{"compound": "TiTaMo6", "space_group": "P4/mmm", "method": "SevenNet-l3i5 (machine-learned potential)", "remark": "without LO-TO splitting", "highest phonon wavenumber at q = 0 (without LO–TO splitting) [1/cm]": 216}
{"compound": "ordered In0.2Ga0.4Al0.4P", "space_group": "R3m, rhombohedral", "method": "PET-OMat-S (machine-learned potential)", "remark": "without LO-TO splitting", "highest phonon wavenumber at q = 0 (without LO–TO splitting) [1/cm]": 444}
{"compound": "B2NP", "space_group": "R3m, rhombohedral", "system": "(0001) in-plane biaxial strain of -2.4%", "method": "GFN1-xTB (tight binding)", "remark": "without LO-TO splitting", "highest phonon wavenumber at q = 0 (without LO–TO splitting) [1/cm]": 978}
{"compound": "KScZr2O6", "space_group": "Amm2", "method": "SevenNet-0 (machine-learned potential)", "remark": "without LO-TO splitting", "highest phonon wavenumber at q = 0 (without LO–TO splitting) [1/cm]": 772}
{"compound": "Si2N2O", "space_group": "Cmc2_1, orthorhombic", "system": "(010) in-plane biaxial strain of -1.2%", "method": "DFT-PBEsol", "remark": "without LO-TO splitting", "highest phonon wavenumber at q = 0 (without LO–TO splitting) [1/cm]": 1076}
{"compound": "ordered Sn0.5Si0.5O2", "space_group": "Cmmm, orthorhombic", "system": "+6.75% [100]/[010] shear strain", "method": "DFT-PBEsol", "remark": "without LO-TO splitting", "highest phonon wavenumber at q = 0 (without LO–TO splitting) [1/cm]": 820}
{"compound": "SnTiS4", "space_group": "P-3m1, trigonal", "system": "(0001) in-plane biaxial strain of +0.8%", "method": "PET-MAD-S 1.6+D3(BJ) (machine-learned potential)", "remark": "without LO-TO splitting", "highest phonon wavenumber at q = 0 (without LO–TO splitting) [1/cm]": 379}
{"compound": "AuRb", "space_group": "Pm-3m, cubic", "system": "constrained to the CsAu lattice", "method": "CHGNet 0.3.0 (machine-learned potential)", "remark": "without LO-TO splitting", "highest phonon wavenumber at q = 0 (without LO–TO splitting) [1/cm]": 26}